Computed values

At the PBE level, hcp Rh(11-20) [P6_3/mmc] (6.8 Å thick film) shows a density of states within about 0.2 eV of the Fermi energy of 1.998 states/eV per atom.
At the PBEsol level, EuGe2-type CaSi2 [P-3m1] shows a density of states within about 0.2 eV of the Fermi energy of 0.190 states/eV per atom and a mean magnitude of the group velocity on the Fermi surface of 6.422 10⁵ m/s.
At the PBEsol level, the (11-20) surface of α-Ti [P63/mmc] (5.8 Å film) (remark: doubtful) shows a density of states within about 0.2 eV of the Fermi energy of 1.219 states/eV per atom.
At the PBE level, TiNbSi4(010) [Amm2] (5.3 Å thick film) shows a density of states within about 0.2 eV of the Fermi energy of 0.659 states/eV per atom.
At the r²SCAN level, CaPd2As2(100) [I4/mmm] (8.6 Å thick film) shows a density of states within about 0.2 eV of the Fermi energy of 0.400 states/eV per atom.
At the WC level, CuZn [R-3m] shows a density of states within about 0.2 eV of the Fermi energy of 0.269 states/eV per atom and a mean magnitude of the group velocity on the Fermi surface of 11.67 10⁵ m/s.
At the PBEsol level, the (100) surface of LaFeSi [P4/nmm] (12.1 Å film) (remark: doubtful) shows a density of states within about 0.2 eV of the Fermi energy of 1.186 states/eV per atom.
At the PBE level, CsYAg8(010) [C2/m] (7.1 Å thick film) shows a density of states within about 0.2 eV of the Fermi energy of 0.432 states/eV per atom.
According to r²SCAN, HfTiGa2As2(100) [C2] (8.9 Å thick film) has a density of states within about 0.2 eV of the Fermi energy of 0.555 states/eV per atom.
According to PBE, CoNiGeSi(100) [P2_1] (9.0 Å thick film) has a density of states within about 0.2 eV of the Fermi energy of 0.543 states/eV per atom.
At the r²SCAN level, a (10-10) film of TaN (≈8 Å thick, Ta → V substitution at the outermost Ta sites) shows a density of states within about 0.2 eV of the Fermi energy of 0.360 states/eV per atom, a spin polarization P close to the Fermi level of 71.65 % and a maximum spin magnetic moment on a single atom of 1.717 μ_B.
At the rev-vdW-DF2 level, a sheet of MoReS2Se2 [Cm] (2L) shows a density of states within about 0.2 eV of the Fermi energy of 0.439 states/eV per atom.
At the PBEsol level, InAlTe3 [R-3] (remark: doubtful) shows a density of states within about 0.2 eV of the Fermi energy of 0.023 states/eV per atom.
According to PBE, a (110) film of MgAg2La (thickness: approx. 10 Å, indexing: ordered cell) has a density of states within about 0.2 eV of the Fermi energy of 0.797 states/eV per atom.
At the PBEsol level, the (110) surface of WAs [I41md] (4.7 Å film) shows a density of states within about 0.2 eV of the Fermi energy of 0.585 states/eV per atom.
According to optB88-vdW, body-centered cubic Mo(110) (19.8 Å thick film) has a density of states within about 0.2 eV of the Fermi energy of 0.783 states/eV per atom.